DFT results

formula & symmetry & theory & result \\
\hline
rhombohedral NaScBi$_2$O$_6$ & R3, #146 & PBEsol & elastic tensor component C$_{33}$ 126.9 GPa; elastic tensor component C$_{44}$ 48.80 GPa; VRH Poisson's ratio 0.303; speed of sound (longitudinal, polycrystalline) 4.891 km s⁻¹; transverse acoustic velocity v$_T$ in polycrystalline form 2.598 km s⁻¹; Debye temperature from elastic wave velocities 358.6 K \\
tetragonal SrPdAuSi$_2$ & I-4m2, #119 & vdW-DF2 & elastic tensor component C$_{33}$ 117.1 GPa; elastic tensor component C$_{44}$ 34.48 GPa; VRH Poisson's ratio 0.328; speed of sound (longitudinal, polycrystalline) 3.869 km s⁻¹; transverse acoustic velocity v$_T$ in polycrystalline form 1.958 km s⁻¹; Debye temperature from elastic wave velocities 235.8 K \\
trigonal NbTi$_3$Sb$_2$P$_2$ & P3m1, #156 & PBEsol & elastic tensor component C$_{33}$ 203.8 GPa; elastic tensor component C$_{44}$ 127.7 GPa; VRH Poisson's ratio 0.249; speed of sound (longitudinal, polycrystalline) 6.125 km s⁻¹; transverse acoustic velocity v$_T$ in polycrystalline form 3.543 km s⁻¹; Debye temperature from elastic wave velocities 449.6 K \\
rhombohedral InGa$_3$AsSb$_3$ & R3m, #160 & PBEsol & elastic tensor component C$_{33}$ 104.0 GPa; elastic tensor component C$_{44}$ 25.02 GPa; VRH Poisson's ratio 0.275; empirically estimated Vickers hardness 4.088 GPa; speed of sound (longitudinal, polycrystalline) 3.964 km s⁻¹; transverse acoustic velocity v$_T$ in polycrystalline form 2.207 km s⁻¹ \\
trigonal SnInAsSe & P3m1, #156 & rev-vdW-DF2 & elastic tensor component C$_{33}$ 31.02 GPa; elastic tensor component C$_{44}$ 17.89 GPa; VRH Poisson's ratio 0.253 \\
rhombohedral Hf$_2$TaZr$_3$N$_6$ & R32, #155 & PBEsol & elastic tensor component C$_{33}$ 560.2 GPa; elastic tensor component C$_{44}$ 127.8 GPa; VRH Poisson's ratio 0.257; speed of sound (longitudinal, polycrystalline) 6.804 km s⁻¹; transverse acoustic velocity v$_T$ in polycrystalline form 3.889 km s⁻¹; Debye temperature from elastic wave velocities 571.8 K \\
BaPtF6 & R-3m & PBEsol & elastic tensor component C$_{33}$ 117.9 GPa; elastic tensor component C$_{44}$ 20.85 GPa; VRH Poisson's ratio 0.316; speed of sound (longitudinal, polycrystalline) 3.626 km s⁻¹; transverse acoustic velocity v$_T$ in polycrystalline form 1.879 km s⁻¹; Debye temperature from elastic wave velocities 256.6 K \\
trigonal TiRhZn & P-3m1, #164 & PBEsol & elastic tensor component C$_{33}$ 296.3 GPa; elastic tensor component C$_{44}$ 29.56 GPa; Drude plasma energy ħω_p averaged over directions 3.116 eV; bare in-plane plasma frequency ω$_p$,ab 3.284 eV; Drude ħω_p (c-axis component) 2.751 eV; orientationally averaged ρλ figure of merit 18.57 10⁻¹⁶ Ω m² \\
trigonal GeSc$_4$STe$_6$ & P-3m1, #164 & rVV10 & elastic tensor component C$_{33}$ 51.41 GPa; elastic tensor component C$_{44}$ 14.82 GPa; VRH Poisson's ratio 0.260; speed of sound (longitudinal, polycrystalline) 3.448 km s⁻¹; transverse acoustic velocity v$_T$ in polycrystalline form 1.963 km s⁻¹; Debye temperature from elastic wave velocities 212.4 K \\
AgLi2LaP2 & P-3m1 & PBEsol & elastic tensor component C$_{33}$ 139.0 GPa; elastic tensor component C$_{44}$ 30.32 GPa; VRH Poisson's ratio 0.337; speed of sound (longitudinal, polycrystalline) 4.489 km s⁻¹; transverse acoustic velocity v$_T$ in polycrystalline form 2.224 km s⁻¹; Debye temperature from elastic wave velocities 286.8 K \\
Zn2AsBr & P-4m2 & PBEsol & elastic tensor component C$_{33}$ 53.52 GPa; elastic tensor component C$_{44}$ 21.41 GPa; VRH Poisson's ratio 0.306; speed of sound (longitudinal, polycrystalline) 3.858 km s⁻¹; transverse acoustic velocity v$_T$ in polycrystalline form 2.038 km s⁻¹; Debye temperature from elastic wave velocities 234.2 K \\
tetragonal Rb$_2$Na$_2$SeTe & P4mm, #99 & PBEsol & elastic tensor component C$_{33}$ 29.70 GPa; elastic tensor component C$_{44}$ 9.14 GPa; VRH Poisson's ratio 0.275; speed of sound (longitudinal, polycrystalline) 3.043 km s⁻¹; transverse acoustic velocity v$_T$ in polycrystalline form 1.695 km s⁻¹; Debye temperature from elastic wave velocities 174.8 K \\